{"formula": "TaNbO5", "sg": "No. 6", "case": "+1.2% biaxial strain in the (001) plane", "xc": "PET-OMAD-S (machine-learned potential)", "remark": "without LO-TO splitting", "highest phonon wavenumber at q = 0 (without LO–TO splitting) [cm⁻¹]": 795}